Computed values

formula, symmetry, functional, formation energy per atom [eV per atom]
RbTlIrF6, "P-31c, No. 163", DFT-r2SCAN, -2.12
BaCoF5, C2/m, r2SCAN+U, -3.06
TiPd2Al3, "P4/mmm, No. 123", DFT-r2SCAN, -0.75
Sc4MgCu, P4/mmm, DFT-r2SCAN, -0.08
Y4O4Te3, "Amm2, No. 38", DFT-r2SCAN, -2.85
KAgMgCl4, "P2_1/m, No. 11", r2SCAN+rVV10, -1.74
SrMgAg2Au4, "R-3m, No. 166", DFT-r2SCAN, -0.38
CeOs2, "Fd-3m, No. 227", DFT-r2SCAN, -0.23
RbLaHgS3, Cmcm, r2SCAN+rVV10, -1.53
(BIBr2)(BI3), "Pm, No. 6", r2SCAN+rVV10, -0.22
MoNiAu2, "P4mm, No. 99", DFT-r2SCAN, 0.09
C5H9LuN2O8, "C222_1, No. 20", r2SCAN+rVV10, -1.08